Calculated properties

compound & system & method & remark & residual energy change ΔE (relaxed slab and departed species at rest minus unperturbed slab and free projectile) [eV] \\
\hline
Mo(110)-(2×1)-O, 0.5 ML O in threefold hollow sites & one impact of a neutral 50 eV Ar atom, incident at 30° from the normal, on a line that passes 0.18 Å from Mo at the top and 1.82 Å from O 1.1 Å above the top, slab at 0 K & RPBE on r2SCAN geometries & not checked against measurements; one trajectory, not a mean & 0.37 \\
(100) surface of silicon, initially bare with p(2×2) buckled dimers, after addition of 10.2 chlorine atoms per square nanometer & one impact of a neutral 35 eV Ar atom, at normal incidence onto a 0 K slab, aimed 0.1 Å from the highest Si, flight line 1.85 Å from Cl (height 1.0 Å above the top) and 0.10 Å from Si (at the top) & PBEsol on r2SCAN geometries & not checked against measurements; one trajectory, not a mean & 1.55 \\